formula & space group & functional & a [Å] & ρ [g/cc] & nearest-neighbor distance averaged over all atoms [Å] & shortest bond length from La to its first coordination sphere [Å] & longest center-to-vertex distance in the La coordination polyhedron [Å] & experiment \\
\hline
cubic lanthanum aluminate & Pm-3m, cubic & GGA-PBE & 3.812 & 6.409 & 2.064 & 2.696 & 2.696 & a = 3.791 Å (cubic perovskite); LaAlO3 (perovskite, R-3c): density = 6.532 g/cm³ (from unit-cell volume) \\